Simulation summary

r²SCAN ΔSCF predicts that the complex formed by a substitutional beryllium impurity at the gallium site and a substitutional fluorine impurity at the nitrogen site in hexagonal gallium nitride (charge -1, atom: Be with 1 F at 1.63 Å and 3 N at 1.75 to 1.82 Å, part of the defect) (remark: such values missed their lab check, which had only other elements; functionals differ on Be's initial-state shifts) has an initial-state component of the Be 1s XPS chemical shift, referenced to beryllium substituting for gallium in the -1 charge state of 0.15 eV and a final-state component of the Be 1s CLS (vs. Be_Ga with q = -1) of 0.25 eV. r²SCAN ΔSCF predicts that Be on B's site next to O on N's site in BN (F-43m) (charge 0, atom: Be with 3 N at 1.63 Å and 1 O at 1.70 Å, part of the defect) (remark: such values missed their lab check, which had only other elements; functionals differ on Be's initial-state shifts) has an initial-state component of the Be 1s XPS chemical shift, referenced to beryllium substituting for boron in the -1 charge state of 1.47 eV and a final-state component of the Be 1s CLS (vs. Be_B with q = -1) of 0.10 eV. r²SCAN ΔSCF predicts that Be on Ga's site next to C on O's site in beta-Ga2O3 (C2/m) (charge +1, on the O site with 3 Ga at 1.84 to 1.94 Å and the Ga site with 4 O at 1.84 to 1.87 Å, atom: Be with 2 O at 1.52 to 1.55 Å and 1 C at 1.68 Å, part of the defect) (remark: such values missed their lab check, which had only other elements; functionals differ on Be's initial-state shifts) has an initial-state component of the Be 1s XPS chemical shift, referenced to beryllium substituting for gallium in the -1 charge state of 0.00 eV and a final-state component of the Be 1s CLS (vs. Be_Ga with q = -1) of -0.12 eV. r²SCAN ΔSCF gives the complex formed by a substitutional beryllium impurity at the aluminum site and a substitutional scandium impurity at the aluminum site in wurtzite aluminum nitride (charge -1, atom: Be with 4 N at 1.78 to 1.92 Å, part of the defect) (remark: such values missed their lab check, which had only other elements; functionals differ on Be's initial-state shifts) an initial-state component of the Be 1s XPS chemical shift, referenced to beryllium substituting for aluminum in the -1 charge state of 0.01 eV and a final-state component of the Be 1s CLS (vs. Be_Al with q = -1) of -0.01 eV.